DFT results

Within DFT (r2SCAN), the phosphorus vacancy paired with interstitial hydrogen (V_P–H_i) in ZB InP (defect charge of 0) (remark: the vacancy's electrons may be shared out unevenly) is found to have a Bader charge on a single P atom at 4.7 Å from the defect centre of -0.82 e and a q_Bader(In) averaged over 2 atoms 5.6 Å from the defect center of 0.81 e.